First-principles data

LDA run on Li3LuSc2Te6 [P-31m, No. 162] finished: enthalpy of mixing ΔH_mix from the P-3m1 end members LiLuTe2 and LiScTe2 = 2.648 meV atom⁻¹